With r²SCAN, we obtain for Y7Te [#63] an elastic constant (C11) of 82.0 GPa, an elastic constant (C12) of 24.5 GPa, an elastic constant (C13) of 36.7 GPa, an elastic constant (C22) of 72.6 GPa, an elastic constant (C23) of 28.9 GPa and an elastic constant (C33) of 80.9 GPa.
Calculations on Sc2Mg3Ru [#123] with r²SCAN yield a reflectance (450 nm) of 58 %, a reflectance (550 nm) of 65 %, a reflectance (633 nm) of 68 % and a reflectance (650 nm) of 69 %.
With r2SCAN+rVV10 shifted to the HSE06 gap, we obtain for C16H13BN2 [#4] an onset of direct absorption at 1 per μm of 2.92 eV, a calculated onset above band gap of 0.03 eV, an onset of direct absorption at 10 per μm of 3.34 eV, a direct absorption at 589 nm of 0.00 per μm and an efficiency of an ideal solar cell 0.5 μm thick by direct absorption of 5.3 %.
With r²SCAN, we obtain for Ba2Ga2Ge2P [#12] a nearest neighbours (Ga–P) of 2.44 Å, a nearest neighbours (Ge–Ge) of 2.57 Å and a nearest neighbours (Ba–P) of 3.23 Å.
With r²SCAN, we obtain for ZnGa2AlAs4 [#121] a wavelength (dip in reflectance) of 720 nm and a reflectance (dip in reflectance) of 11 %.
Calculations on ZrCrFe [#38] with r²SCAN yield a nearest neighbours (Cr–Cr) of 2.47 Å, a nearest neighbours (Cr–Fe) of 2.50 Å and a nearest neighbours (Zr–Cr) of 2.90 Å.
Calculations on TiNbAuGa [Pmmm] with r²SCAN yield a calculated band gap of 0.00 eV.
Calculations on Ti4CuN2 [#63] with r²SCAN yield a resistivity times mean free path along worst axis of 22.3 ×10⁻¹⁶ Ω m².